DFT results

crystal & space group & case & method & result \\
\hline
LiCo2GaO4 & C2/m & at 16 GPa & DFT-PBEsol & D(E) averaged from about 0.2 eV below to about 0.2 eV above EF 0.837 states/eV per atom \\
Br₆CeLa & No. 174 & -1% [11-20] uniaxial strain & DFT-PBE & lattice constant c 4.453 Å; density 4.936 g cm⁻³; average nearest-neighbor distance 3.083 Å; shortest Br–neighbor distance in the first coordination shell 3.071 Å; longest Br–neighbour distance in the first coordination sphere 3.731 Å; average Poisson strain 0.245 % \\